{"compound": "Al4B3Sb7", "space_group": "Imm2", "method": "SCAN", "remark": "doubtful", "mean electron effective mass [electron masses]": 0.19}
{"compound": "Pt2SnS3Se3", "space_group": "P3m1", "method": "LDA", "mean electron effective mass [electron masses]": 0.45}
{"compound": "TiSn3S7Se", "space_group": "R3m", "system": "-2% uniaxial strain along [0001]", "method": "LAK", "mean electron effective mass [electron masses]": 0.60}
{"compound": "LaTeF", "space_group": "P4/nmm", "method": "MGGAC", "mean electron effective mass [electron masses]": 0.42}
{"compound": "KAlO2", "space_group": "Pbca", "system": "+0.8% biaxial strain in the (001) plane", "method": "GGA-PBEsol", "mean electron effective mass [electron masses]": 0.42}
{"compound": "monoclinic copper germanium sulfide", "method": "GGA-PBEsol", "mean electron effective mass [electron masses]": 0.12}
{"compound": "Rb2NbO3F", "space_group": "I4mm", "method": "BLYP", "remark": "doubtful", "mean electron effective mass [electron masses]": 0.45}
{"compound": "C54H58Ge2", "space_group": "P-1", "method": "r2SCAN+D3(BJ)", "mean electron effective mass [electron masses]": 1.51}
{"compound": "ZrAl2PbO6", "space_group": "R32", "method": "mTASK", "mean electron effective mass [electron masses]": 1.34}
{"compound": "carbon diselenide", "space_group": "Cmce", "method": "HSE06+D3", "remark": "doubtful", "mean electron effective mass [electron masses]": 1.49}
{"compound": "Pb2B2SiO7", "space_group": "P-421m", "system": "constrained to the Ca2B2SiO7 lattice", "method": "GGA-PBEsol", "mean electron effective mass [electron masses]": 0.34}
{"compound": "La4PtO8", "space_group": "Cmmm", "system": "at 3 GPa", "method": "HSE", "mean electron effective mass [electron masses]": 0.51}
{"compound": "C2CdN2Se2", "space_group": "P21/c", "method": "r²SCAN", "remark": "doubtful", "mean electron effective mass [electron masses]": 0.98}
{"compound": "GeSn2Zn3O6", "space_group": "P4mm", "method": "rev-vdW-DF2", "mean electron effective mass [electron masses]": 0.74}
{"compound": "C4H12F4O2Se2Sn2", "space_group": "P-1", "system": "+2.4% [100] uniaxial strain", "method": "PBEsol+D3(BJ)", "remark": "doubtful: the cell may not be fully relaxed", "mean electron effective mass [electron masses]": 1.41}
{"compound": "LiAg2TaSe4", "space_group": "I-4", "system": "-3% uniaxial strain along [100]", "method": "HSE", "remark": "doubtful", "mean electron effective mass [electron masses]": 0.72}